DFT results

Task: estimate the r²SCAN result for Ag2 As3 Ca1 Ge1 Si6 Y7 (space group R3m).
Answer: magnetic moment per atom 0.00 μB/atom

Task: estimate the r2SCAN+rVV10 result for Cl1 N1 Si1 (space group Pca2_1).
Answer: magnetic moment per atom 0.00 μB/atom